{"formula": "gaseous Si(allyl)F3", "case": "name: (allyl)trifluorosilane", "xc": "r2SCAN-D4//ωB97X-D3(BJ)", "remark": "not checked against measurements; the ion is at best metastable", "adiabatic electron affinity [eV]": -0.53, "vertical detachment energy of the anion [eV]": 2.51}
{"formula": "electron-induced ion-pair dissociation of gaseous BH(PH₃) into PH₃⁺ and BH⁻", "xc": "CCSD(T)//ωB97X-D3(BJ)", "remark": "not checked against measurements", "0 K thermochemical threshold energy [eV]": 10.38}
{"formula": "gaseous SiCl2I2", "case": "name: dichlorodiiodosilane", "xc": "ωB97M-V//ωB97X-D3(BJ)", "I 5p character of the added electron's orbital in the geometry-optimised anion [%]": 47, "Si 3s character of the added electron's orbital in the geometry-optimised anion [%]": 28, "Si 3p character of the added electron's orbital in the geometry-optimised anion [%]": 13, "Cl 3p character of the added electron's orbital in the geometry-optimised anion [%]": 7, "√⟨r²⟩ of the excess-electron orbital at the anion's equilibrium structure [angstrom]": 2.6}
{"formula": "bond scission of adsorbed SiCH3 that gives CH3* and Si* on copper (111)", "xc": "r2SCAN+rVV10//rev-vdW-DF2", "remark": "the same calculation in rev-vdW-DF2 missed its lab check", "forward barrier Ea,fwd, referenced to the adsorbed reactant [eV]": 1.64}
{"formula": "Zr7As4", "sg": "C2/m", "case": "r2SCAN structure, axes b < c < a", "xc": "HSE06 + Boltzmann transport with a constant relaxation time", "remark": "the same calculation in r2SCAN missed its lab check on Hall coefficients for a constant mean free path; a component's sign depends on the scattering that is assumed; so anisotropic that a polycrystal's value can lie far from the mean", "295 K ordinary Hall coeff. (low field, avg. over directions, − for electrons, + for holes) [×10⁻¹⁰ m³/C]": 6.78}
{"formula": "clean NiO(100)", "case": "reaction Ni* + WCl6(g) → [1 W in Ni's place, with 4 Cl adsorbed]* + NiCl2(g) at a top Ni atom (originally bonded to 5 O), 1.38 nm² cell", "xc": "rev-vdW-DF2//r2SCAN+rVV10", "remark": "not checked against measurements; another spin state is close in energy", "conversion-step reaction energy (negative = exothermic) [eV]": -2.74}
{"formula": "the aqueous oxidation of the Si-Si bond of Si(OH)2-Si on an edge of a ten-atom cage cut from silicon and capped with H, as on a (100) face (a cluster model of silicon) by H2O2", "case": "3 further explicit waters, etchant at 1 mol/L, multistep oxidation", "xc": "ωB97M-V/SMD//B3LYP-D4", "remark": "this method missed its lab check", "electronic part (gas phase) of the Gibbs activation barrier at 25 °C [kJ/mol]": -29.1, "continuum solvation correction ΔΔG_solv to the free-energy barrier at 25 °C [kJ/mol]": 52.4, "ZPE contribution to ΔG‡ at 25 °C [kJ/mol]": 1.8, "finite-temperature enthalpy correction to the Gibbs free energy barrier (without ZPVE) at 25 °C [kJ/mol]": -2.4, "−TΔS contribution to ΔG‡ at 25 °C [kJ/mol]": 59.4}
{"formula": "fluorinated rutile SnO₂(110) (9.3 F/nm²)", "case": "reaction Sn(CH3)* + F* + Al(CH3)3(g) → Sn(CH3)2* + AlF(CH3)2(g) at a top Sn atom (originally bonded to 5 O and 1 F), 1.29 nm² cell", "xc": "HSE06-D3(BJ)//r2SCAN+rVV10", "remark": "not checked against measurements; a state may be metastable; sensitive to the slab's thickness", "reaction energy of ligand uptake [eV]": 1.27}
{"formula": "hexagonal MoSi₂(10-11) surface (Si-terminated) containing one N-on-Mo point defect at a depth of 1.7 Å", "case": "N relaxes off the site", "xc": "RPBE on rescaled rev-vdW-DF2 geometries", "remark": "the same calculation in rev-vdW-DF2 missed its lab check on pure metals; metastable, as a structure with a displaced host atom lies lower", "substitutional incorporation energy (N source: gaseous NH₃ minus 3/2 H₂, Mo sink: crystalline Mo) [eV]": 3.00, "seg. energy (ref. like site at depth 4.6 Å, negative favors this site) [eV]": -1.80}
{"formula": "gas-phase reaction Al(CH3CH(CH2)CH3)Br2 → AlHBr2 + CH3C(CH2)CH3", "xc": "optB88-vdW//PBE0-D3(BJ)", "remark": "the same calculation in ωB97M-V missed its lab check on main-group barriers; the saddle lies below the separated products", "activation enthalpy of an individual reaction step at 298 K [kJ/mol]": 98.4}
{"formula": "surface reaction SiN(ads) → N(ads) + Si(ads) on Al/Ir-terminated IrAl(110)", "xc": "harmonic transition-state theory on rev-vdW-DF2", "remark": "this method missed its lab check on barriers", "log₁₀ of the forward rate constant kf (s⁻¹) at 200 °C": 5.6, "log₁₀ of the forward rate constant kf (s⁻¹) at 300 °C": 6.9, "log₁₀ of the forward rate constant kf (s⁻¹) at 400 °C": 7.8, "log10 of the reverse reaction rate per site in s⁻¹ at unit coverages and 300 °C": 8.5}
{"formula": "Sn_4 cluster on the clean Ta-terminated θ-TaN(0001) surface", "case": "lowest form found, unreacted with the surface", "xc": "DFT-PBEsol", "remark": "the same calculation in r2SCAN+rVV10 missed its lab check; a larger cell may hold a lower, longer shape", "Eb = [n E_adatom/slab − E_cluster/slab − (n − 1) E_slab]/n [eV]": 0.23, "binding energy relative to separate adsorbed clusters of 2 and 2 atoms (positive if bound) [eV]": 0.17}
{"formula": "precursor complex in the gas-phase ligand metathesis of TaI₅ with BH₃ giving TaHI₄ and BH₂I", "case": "singlet", "xc": "r2SCAN-D4//ωB97X-D3(BJ)", "remark": "not checked against measurements", "ΔH_298 with respect to the isolated reactants [kJ/mol]": -34.5}
{"formula": "gas-phase reaction ZnBr2 + H2S → ZnBr(SH) + HBr", "xc": "ωB97M-V//PBE0-D3(BJ)", "remark": "not checked against measurements; the saddle lies below the separated products; the barrier from the reactants' complex may be much higher", "apparent enthalpy barrier of the single step at 298 K, relative to infinitely separated reactants [kJ/mol]": 45.1, "apparent Gibbs free energy barrier of the single step at 298 K and 1 bar, relative to infinitely separated reactants [kJ/mol]": 82, "apparent Gibbs free energy barrier of the single step at 500 K and 1 bar, relative to infinitely separated reactants [kJ/mol]": 108, "apparent Gibbs free energy barrier of the single step at 700 K and 1 bar, relative to infinitely separated reactants [kJ/mol]": 133}
{"formula": "[Mn(HO₂)(H₂O)₅]+ (solvent: water)", "case": "octahedral, sextet, ligand bound by 1 O, protonated at O; ligand, in any protonation state: peroxide", "xc": "B3LYP-D4/C-PCM with no outer waters", "maximum harmonic frequency ω_max [cm⁻¹]": 3833}
{"formula": "amorphous Ta₂O₅ with 4.7 OH per 100 Å² of surface", "case": "reaction HfCpCl3 → Hf(C5H5)Cl2* + Cl* (HfCpCl3 = trichloro(cyclopentadienyl)hafnium), 1.27 nm² cell, gas at 10 Pa", "xc": "transition-state theory on r2SCAN+rVV10", "remark": "this method missed its lab check on sticking probabilities; includes a surface proton's move; one patch of a glass that a learned potential made; the saddle may be that of another motion; the slab has a lower form", "base-10 logarithm of the Arrhenius A factor for reaction from the adsorbed precursor state in s⁻¹ at 250 °C": 12.4, "log10 of the surface reaction rate constant relative to the adsorbed state, k in s⁻¹, T = 250 °C": 2.9}